Computed values

compound  system  functional  remark  result
adsorbate-free Ni (111) facet  Zn atom (in C2H5Zn; bonded to C, and to 3 Ni of the surface) of the adsorbed product of the step ZnEt2 → ZnEt* + Et*, coverage 1.20 per nm²  PBEsol ΔSCF on r2SCAN+rVV10 geometries  its lab check passed, but had no case like this; its calibration, in a metal, may not carry over; the product may have lower forms  Zn 2p3/2 core-level binding energy relative to EF (calibrated against one experimental peak) 1020.94 eV
fluorinated w-ZnO(10-10), 11.9 F nm⁻²  surface Zn atom (bonded to 2 F and 2 O, and to Cl of the adsorbate; 1.3 Å below the adsorbate-free surface's top heavy atom) beside reacted TiCl4 (split into Cl3Ti (on F, O and Zn) and Cl (on Zn)), coverage 0.75 per nm²  r2SCAN ΔSCF on r2SCAN+rVV10 geometries  its lab check passed, but had no case like this; the surface is metastable, as it has a lower form; its calibration, in a metal, may not carry over; other products may be lower  Zn 2p3/2 core-level binding energy (CLBE, from the surface's pre-adsorption vacuum level, aligned to one measured peak) 1028.57 eV
α-cristobalite SiO2(101) surface with 2.4 OSi(CH3)3 and 2.4 OH groups per nm²  Zn atom (in a molecule with no bond to the surface; bonded to 2 C) of intact adsorbed ZnEt2, coverage 0.61 per nm²  PBEsol ΔSCF on r2SCAN+rVV10 geometries  its lab check passed, but had no case like this; one of several forms of this termination; its calibration, in a metal, may not carry over  Zn 2p3/2 core-level binding energy (CLBE, from the surface's pre-adsorption vacuum level, aligned to one measured peak) 1026.68 eV